Simulation summary

Within r2SCAN+rVV10, a lone Cu adatom on the Pb-alloyed Mo(110) surface, with Pb in 25% of top-layer sites (remark: this method missed its lab check on metal adatoms; the added element's arrangement is assumed) is found to have an E_ads (vs. isolated atom, negative = bound) of -3.448 eV.
an individual Co adatom on Cu(100) in the presence of 0.25 ML of coadsorbed I was studied in GGA-PBEsol (remark: the same calculation in r2SCAN+rVV10 missed its lab check on metal adatoms; the added element's arrangement is assumed), where its E_ads (vs. isolated atom, negative = bound) equals -4.026 eV.